First-principles data

| Formula | Space group | Case | Method | Remark | Result |
|---|---|---|---|---|---|
| ordered Sn0.5Ge0.5SSe | Cm | two-dimensional (2D) nanosheet, thickness 1 layer | TM | - | hole mass (harmonic mean over directions) 0.507 m_e |
| MgHg2ZnTe4 | R3m | Bi substituting for Te (next to 3 Hg and 1 Zn), 1 in 16 | r2SCAN | doubtful: the moment doesn't fit the electron count, so bands are partly filled on this k-mesh | net spin moment of the cell 0.556 μB; largest spin moment on one atom 0.107 μB |
| IrNiCuAl | F-43m | - | HISS | - | calculated band gap 0.00 eV |
| Ti4CrGe3 | I4/mcm | (101) surface, 8.8 Å film | r2SCAN | - | work function 3.92 eV |
| Zr2TiC2 | C2/m | (010) surface, 9.3 Å film | r2SCAN+SOC | - | density of states within about 0.2 eV of the Fermi level 0.401 states/eV per atom |
| Ag2BiInS4 | Pmn21 | Hg substituting for In, 1 in 4 | AM05 | doubtful | net spin moment of the cell 0.002 μB; largest spin moment on one atom 0.000 μB |
| Sb2S3 | P21/m | - | r2SCAN+D3(BJ) | - | mean electron effective mass 0.31 m_e |
| Mg2Pb3S4Se | R-3m | (11-20) slab, 8.0 Å slab | optPBE-vdW | doubtful: the cells may differ in a second way, such as a distortion that only some of them made, so their differences needn't come from the stated change | ionization energy 5.22 eV |
| CsSiP2O7F | P21 | - | r2SCAN+rVV10 | - | calculated widest gap near the Fermi level 6.042 eV; calculated gap between filled and empty levels 6.042 eV |
| CoNi3Cu2 | P3m1 | (11-20) surface, 6.2 Å film | r2SCAN+rVV10 | doubtful: it includes the strain energy of another functional's geometry | surface energy 2.59 J/m2 |
| Sr2MnNi3Ge4 | C222 | Zn-for-Ni substitution (5-fold site), substituted fraction x = 1/9 | r2SCAN | - | lattice constant a 5.971 Å; lattice constant b 5.982 Å; lattice constant c 10.18 Å; mean distance from the doped site to its 5 nearest neighbours 2.608 Å; change in volume per atom 1.525 % |
| cotunnite HfO2 | - | Fe-for-Hf substitution, substituted fraction x = 1/8 | HSE06 | - | substitution energy 8.24 eV |
| BiInNi2O6 | R3 | neutral In vacancy, 40-atom cell | r2SCAN | - | density of states within about 0.4 eV of the Fermi level 0.273 states/eV per atom; spin polarisation near the Fermi level 12.15 %; net spin moment of the cell 5.894 μB; largest spin moment on one atom 1.329 μB |
| ordered In0.5GaAl0.5Se3 | C2/c | - | HSE06 | - | volume 23.9 Å³/atom |
| Co4Pd | P-3m1 | - | BEEF-vdW | doubtful: it includes the strain energy of another functional's geometry | formation energy 0.10 eV/atom |
| BaCaZn | - | (110)-oriented film, ~11 Å thick | PBEsol | - | density of states within about 0.2 eV of the Fermi level 1.103 states/eV per atom |
| In4GeS3 | Pmmn | (100) slab, 8.3 Å slab | PBEsol | - | surface energy 0.40 J/m2 |
| Si2GeSn | P3m1 | Sb substituting for Sn (next to 3 Ge and 1 Si), 1 in 12 | PBEsol | doubtful | substitution energy 0.39 eV |
| LaSc2Ga2 | I4/mmm | - | r2SCAN | - | density of states within about 0.4 eV of the Fermi level 0.880 states/eV per atom |
| Sc10Ge4N3 | I4/mmm | S-for-N substitution (site 1 of 2), substituted fraction x = 1/6 | HSE06 | - | density of states within about 0.4 eV of the Fermi level 0.543 states/eV per atom |
| Li2IrSi3 | P63/mmc | (10-10) surface, 4.3 Å film | PBEsol | - | work function 4.04 eV |
| BaLaNO | Pmc21 | neutral interstitial F, simulation box of 32 atoms | HSE06 | doubtful: the run may have ended in a false, metastable or unconverged electronic or spin state | calculated widest gap near the Fermi level 2.233 eV; calculated gap between filled and empty levels 0.000 eV; net spin moment of the cell 0.500 μB; largest spin moment on one atom 0.154 μB |
| Fe3B4 | Immm | - | GAM | - | density of states within about 0.2 eV of the Fermi level 0.577 states/eV per atom; spin polarisation near the Fermi level -46.54 %; largest spin moment on one atom 1.670 μB |
| Ag4ZnIn2 | C2/m | (100) surface, 17.4 Å film | r2SCAN+D3(BJ)-ATM | - | density of states within about 0.2 eV of the Fermi level 0.300 states/eV per atom |
| LiBaInCl6 | P312 | neutral H interstitial, 27-atom cell | WC | - | net spin moment of the cell 1 μB; largest spin moment on one atom 0.458 μB |
| MnAlSi | Pnma | (010) slab, 4.5 Å slab | PBEsol+SOC | doubtful | surface energy 2.62 J/m2 |
| Ca2MgRuO6 | C2/m | neutral Mg-on-Ru antisite, simulation box of 40 atoms | r2SCAN | - | mean outward shift of the defect site's first shell of neighbours 0.114 Å; largest shift of a host atom 0.313 Å |
| La3NPBi | P21/m | (010) slab, 4.3 Å slab | optPBE-vdW | - | calculated band gap 0.46 eV |
| Zr5Ti2N7 | I4/mmm | - | r2SCAN | - | formation energy -1.90 eV/atom |
| YNi2Zn4 | P42/mnm | (001) slab, 6.0 Å slab | optPBE-vdW | - | density of states within about 0.2 eV of the Fermi level 0.514 states/eV per atom |
| CaTa2O6 | C2/m | neutral Ca vacancy defect, simulation box of 36 atoms | r2SCAN | - | net spin moment of the cell 2 μB; largest spin moment on one atom 0.568 μB |
| Li3CeSb2 | P-3m1 | - | PBEsol | - | net magnetic moment 0.16 μB/atom |